{"compound": "monoclinic K2WBr4Cl2", "space_group": "C2/m", "method": "r²SCAN+U+rVV10", "electron m* at 21° relative to the a–b plane normal [mₑ]": 3.4, "electron m* (∥ b) [mₑ]": 6.0, "electron m* at 2° relative to [10−1] [mₑ]": 8.1}
{"compound": "FrNaHgF6", "space_group": "P312", "method": "r2SCAN", "mn* parallel to the (001) plane [mₑ]": 18}